| Formula | Symmetry | Case | Functional | Calculated band gap [eV] | experiment |
|---|---|---|---|---|---|
| alpha-CdSO4(100) surface | Pmn2_1, no. 31 | 6.6 Å film | HSE06@PBE | 4.66 | - |
| SnO2(0001) surface | P3_221, no. 154 | 10.6 Å film | LDA | 1.63 | bulk SnO2 (phase not stated): band gap = 3.5 eV (before swift heavy ion irradiation) |
| CoAu | P4/mmm, no. 123 | - | RPBE | 0.00 | - |
| Ag2NiSn(100) surface | P4/nmm, no. 129 | 8.4 Å film | MS2 | 0.00 | - |
| AlInN2 | P3m1, no. 156 | - | GW (G0W0@PBE) | 1.68 | Al0.5In0.5N (alloy, wurtzite, P63mc): optical gap = 2.56 eV (film, sputtered on sapphire, degenerate n-type 10^20-10^21 cm-3, Burstein-Moss shifted) |
| Na2BiSbO4 | C2, no. 5 | - | HSE06 | 2.03 | - |
| Mg3Cd2Be3S8 | Cmm2, no. 35 | - | HSE06@PBE | 3.87 | - |
| Ge4S2SeTe | Pm, no. 6 | isolated sheet, 2 layers | HSE06@PBE | 0.57 | - |